Calculated properties

transition-state theory on ωB97M-V//r²SCAN+rVV10 predicts that the reaction O-Si(nPr)(OMe)2* + H2O → O-Si(nPr)(OH)(OMe)* + MeOH (co-reactant's ligand exchange; following O-H* + Si(nPr)(OMe)3 → O-Si(nPr)(OMe)2* + MeOH; the grafted Si is bonded to one O of the surface) on amorphous SiO2 with 4.1 OH per nm² (1.45 nm² cell) (remark: r2SCAN+rVV10 missed its lab check on barriers; one patch of a glass that a learned potential made) has a log10 of the rate of crossing the barrier in s⁻¹ (from the gas at 1 Torr, per free site, 100 °C) of -8.8, a log10 of the rate of crossing the barrier in s⁻¹ (from the gas at 1 Torr, per free site, 200 °C) of -6.7, a log10 of the rate of crossing the barrier in s⁻¹ (from the gas at 1 Torr, per free site, 300 °C) of -5.4, a log10 of the rate of crossing the barrier in s⁻¹ (from the gas at 1 Torr, per free site, 400 °C) of -4.4, a log10 of the rate constant of crossing the barrier in s⁻¹ (from the adsorbed state, 100 °C) of -1.7 and a log10 of the rate constant of crossing the barrier in s⁻¹ (from the adsorbed state, 200 °C) of 1.1.

transition-state theory on HSE06-D3(BJ)//r²SCAN+rVV10 gives the reaction BCl3(g) → BCl2* + Cl* (dissociative adsorption) at two bonded surface atoms (bare Si and bare Si) on otherwise hydrogen-covered silicon (110) surface (surface cell area 1.25 nm²) (remark: r2SCAN+rVV10 missed its lab check on barriers; a barrierless path may exist) a log10 of the rate of crossing the barrier in s⁻¹ (from the gas at 1 Torr, per free site, 400 °C) of 4.6, a log10 of the rate of crossing the barrier in s⁻¹ (from the gas at 1 Torr, per free site, 600 °C) of 4.1, a log10 of the rate of crossing the barrier in s⁻¹ (from the gas at 1 Torr, per free site, 800 °C) of 3.8, a log10 of the rate of crossing the barrier in s⁻¹ (from the gas at 1 Torr, per free site, 1000 °C) of 3.6, a log10 of the rate constant of crossing the barrier in s⁻¹ (from the adsorbed state, 400 °C) of 11.8 and a log10 of the rate constant of crossing the barrier in s⁻¹ (from the adsorbed state, 600 °C) of 11.9.